monoclinic (P21/c) ZrO2 with Al on 6.25% of the cation sites and V on 6.25% of the cation sites, stress-free, one quasi-random Zr28Al2V2O64 cell
functional: r2SCAN+rVV10
mean Bader charge of Al: 2.59 e
mean Bader charge of Zr: 2.68 e
mean Bader charge of V: 2.36 e
mean Bader charge of O: -1.33 e

SnCl4 adsorbed on Ru(0001), with a full layer of H in fcc hollows, coverage 0.99 per nm², intact
functional: r2SCAN+rVV10
shortest nonbonded distance from adsorbate Cl to surface Ru: 3.91 Å
largest change in Sn-Cl bond length on adsorption: 0.003 Å

aqueous oxidation of the Si-Si bond of SiH2-SiH2 in the ring SiH2(SiH2)3 (a cluster model of amorphous silicon) by HO2⁻, explicit solvation by 3 extra H2O, etchant conc. 1 M, nonconcerted oxidation, alternate mechanism to the lowest found
functional: PBE0-D3(BJ)/SMD//B3LYP-D4
remark: this method missed its lab check
Gibbs energy barrier at 25 °C (largest rise from the reactants or any minimum reached first): 28.6 kJ/mol

sinoite (Si₂N₂O), antisite nitrogen on the oxygen sublattice (N(O)), lowest-energy configuration for each charge state
functional: HSE06
remark: the supercell may bias an open shell's anisotropy; not checked against measurements
slope of the formation energy with tensile biaxial strain in the (001) plane (charge +1, Fermi level at the valence band top): -34 meV/%
slope of the formation energy with tensile strain under uniaxial stress along [100] (charge +1, Fermi level at the valence band top): 11 meV/%

dissociation of adsorbed CHNH₂ into adsorbed CNH₂ and an adsorbed H atom on Ni-terminated δ-Ni₂Si(100) (axes b < a < c)
functional: r2SCAN+rVV10//rev-vdW-DF2
remark: not checked against measurements
reaction energy (each species adsorbed separately): 0.31 eV

ZnInGaO₄ (zinc indium gallium oxide) (R3m), substitutional tungsten on the indium site (W(In)), orientationally averaged, ordered configuration, 1×10²⁰ cm⁻³ defects in the +3 charge state, without scattering by free carriers
functional: PBEsol (partly with r2SCAN force constants) + T-matrix and Boltzmann transport
remark: the same calculation in r2SCAN missed its lab check on dopants that give free carriers; the defect's scattering is probably a little low; the change in the bonds probably reaches beyond the atoms calculated; the real, disordered material conducts heat much less well
lattice thermal conductivity at 200 K: 22.3 W/(m K)
lattice thermal conductivity at 400 K: 11.4 W/(m K)
lattice thermal conductivity at 600 K: 7.79 W/(m K)

reaction Hhfac* → hfac* + H* on Ir(211), Hhfac: hexafluoroacetylacetone (enol), hfac: hexafluoroacetylacetonate
functional: harmonic transition-state theory on optB88-vdW//rev-vdW-DF2
remark: the same calculation in rev-vdW-DF2 missed its lab check on barriers
log10 of the forward rate constant in s⁻¹ (200 °C): 6.0
log10 of the forward rate constant in s⁻¹ (300 °C): 7.2
log10 of the forward rate constant in s⁻¹ (400 °C): 8.1
log10 of the backward rate constant in s⁻¹ (300 °C, per site at unit coverages): 2.3
log10 of the reaction probability per collision from the gas (300 °C): 0.0

indium gallium oxide (amorphous, 3 In per 1 Ga), In atom (bonded to 5 O at 2.08 to 2.22 Å), defect-free, melt-quenched sample 2
functional: LAK on r2SCAN geometries
remark: such values missed their lab check, which had only other elements; a learned potential made the glass
quadrupole coupling C_Q of ¹¹⁵In: 146 MHz

NO on the Si-terminated (111) surface of CoSi₂
functional: RPBE//rev-vdW-DF2
remark: the same calculation in rev-vdW-DF2 missed its lab check
adsorption energy (negative if bound): -1.03 eV
formation energy (against NH3(g), H2O(g) and H2(g)): 3.06 eV

zircon-type HfSiO₄, vacancy–hydrogen defect pair (V(Si)–Hᵢ), charge -3, atom: O with 1 H at 0.98 Å and 2 Hf at 2.04 to 2.16 Å, 1.0 Å from the defect
functional: r2SCAN
Bader charge of O (ground state): -1.33 e
change in the Bader charge of O (from the perfect crystal): 0.15 e

SiI₂⁻ formation by electron attachment to gas-phase SiI₃ with loss of a neutral iodine atom
functional: CCSD(T)//ωB97X-D3(BJ)
remark: not checked against measurements
thermochemical threshold energy at 0 K: -0.32 eV

ZnEt2 adsorbed on amorphous HfO2 with 6.7 F per nm², adsorbed as the whole molecule, 0.84 per square nanometre
functional: RPBE-D3//r2SCAN+rVV10
remark: not checked against measurements; one small patch, and a learned potential made the glass; the surface is metastable, as it has a lower form; a bond of the surface opens
adsorption energy (negative if bound): -0.74 eV

perovskite SrTiO₃ with 1 In and 1 Ta both substituting for Ti per 4 formula units, minimum-energy configuration among those sampled, fully optimized, P1 symmetry, a ≤ b ≤ c in pseudocubic notation, monodomain, clamped-cell response at 0 K
functional: LDA
remark: the same calculation in r2SCAN+rVV10 missed its lab check; a very soft mode makes the permittivity uncertain along one axis; the cell is polar, so this may be a frozen ferroelectric's response; omits the quantum motion that keeps real SrTiO3 non-polar
lowest principal static permittivity: 65.4
middle principal static permittivity: 97.9
highest principal static permittivity: 162

P42/nmc Hf₀.₅Zr₀.₅O₂ containing 6.25 cation% Sn and non-compensating O vacancies on 1.56% of the O sublattice, 0 GPa, Hf₁₅Zr₁₅Sn₂O₆₃ quasirandom supercell, single configuration
functional: r2SCAN+rVV10
remark: not checked against measurements
shortest edge of the pseudocubic cell: 5.069 Å
middle edge of the pseudocubic cell: 5.070 Å
longest edge of the pseudocubic cell: 5.209 Å

Ta-substituted 2H-MoSe₂ (P63/mmc, 2% of Mo replaced, N_Ta = 3.2×10²⁰ cm⁻³), bulk layered material, neutral dopants in a periodic supercell, r2SCAN+rVV10 lattice constants of the pristine host
functional: r2SCAN+rVV10
remark: not checked against measurements
mean linear lattice strain if the cell were freed: -0.024 %
lattice strain along c if the cell were freed: -0.402 %
lattice strain perpendicular to c if the cell were freed: 0.165 %
linear lattice strain per dopant density: -0.74 Å³
computed change in the band gap from the dopants' lattice strain alone: -0.023 eV

reaction CF₂ClI(g) + e⁻ → CFClI⁺(g) + F(g) + 2e⁻
functional: PBE0-D3(BJ)//ωB97X-D3(BJ)
thermochemical threshold energy at 0 K: 12.58 eV

amorphous Si₃₆N₂₂C₂₈H₅₄ (SiCN:H, [H] = 39 at.%), one H2 molecule, site: one cell's bottleneck, ring: 13 Si, 10 C, 3 N, center to nearest atom of undisturbed glass: 1.99 Å, shortest contact: H–H 2.13 Å
functional: r2SCAN on r2SCAN+rVV10 geometries
remark: not checked against measurements; the glass is a bond-switching model
barrier to permeation (highest point of the easiest path through the glass, relative to the free gas): 0.28 eV
barrier to diffusion (highest point of the easiest path through the glass, relative to the lowest site): 0.33 eV

the first intermediate in the aqueous cleavage of the Si-O bond of Si(OH)3-OB(OH)3⁻ (a cluster model of borosilicate glass) by H3PO4, 3 further explicit waters, etchant at 1 mol/L, associative path; at this point: adduct
functional: ωB97M-V/SMD//B3LYP-D4
Si-O Wiberg bond order (bond to the leaving group): 0.66
intrinsic atomic orbital charge on the central Si: 1.86 e
intrinsic atomic orbital charge on the leaving O: -0.87 e

hydrogen ion (proton) bound to O at the 180° ferroelectric domain wall on (010) in polar orthorhombic (Pca2₁) ZrO₂, tetragonal mode preserved across the wall, polar layers in registry, charge state +1, defect at (0.25, 0.75, 0.25) in the nonpolar parent cell, 3-fold coordinated O site, one defect per 54 Å² of wall
functional: HSE06 on r2SCAN+rVV10 geometries
remark: not checked against measurements; the proton changes its anion as the wall passes; the wall slides freely from some places; a lower form on the path isn't counted; uncorrected for its images' field, which can attract the wall
binding energy to the wall (positive if they attract): -0.009 eV

RuF₅* + AlCl₃* → AlCl₃F* + RuF₄* on RuAl(100) (Al termination)
functional: r2SCAN+rVV10//rev-vdW-DF2
remark: the same calculation in rev-vdW-DF2 missed its lab check
activation barrier from the separately adsorbed reactants: 0.65 eV

bare Co(0001) slab, Cl atom (in Cl2Si; bonded to Si, and to Co of the surface) of reacted Si2Cl6 (split into Cl3Si2 (on Co) and 3 × Cl (on Co)), adsorbed at a surface density of 1.19 × 10¹⁴ per cm²
functional: RPBE ΔSCF on r2SCAN+rVV10 geometries
remark: not checked against measurements; other products may be lower
core-level Cl 2p3/2 binding-energy shift (relative to Cl bonded to Si in gaseous Si2Cl6, after adding the adsorbate-free surface's work function): -2.63 eV

gas-phase electron-impact dissociative ionization CBr + e⁻ → Br⁺ + C + 2e⁻
functional: ωB97M-V//ωB97X-D3(BJ)
remark: not checked against measurements
thermochemical threshold energy at 0 K: 15.03 eV

α-cristobalite SiO₂(101) surface with 4.9 single silanol groups per nm², surface O atom (bonded to Si, and to Si of the adsorbate; 0.1 Å above the adsorbate-free surface's top heavy atom) beside the adsorbed product of the step O-Si(SiCl3)Cl2* + H → O-Si(SiCl3)Cl* + HCl (earlier: Si2Cl6 binds at O-H and loses Cl as HCl; SiCl3 = trichlorosilyl), adsorbed at a surface density of 0.61 × 10¹⁴ per cm²
functional: PBEsol ΔSCF on r2SCAN+rVV10 geometries
remark: its lab check passed, but had no case like this; the product may have lower forms
core-level O 1s binding energy (from the vacuum level of the adsorbate-free surface, calibrated to one measured line): 537.93 eV
core-level O 1s binding-energy shift (relative to the substrate's own line): -0.02 eV

c-BP, substitutional iron on the boron site (Fe(B))
functional: r2SCAN
unpaired electrons (charge +1): 0.0
unpaired electrons (charge 0): 1
local moment on the Fe atom (charge 0, in its PAW sphere): 0.72 μB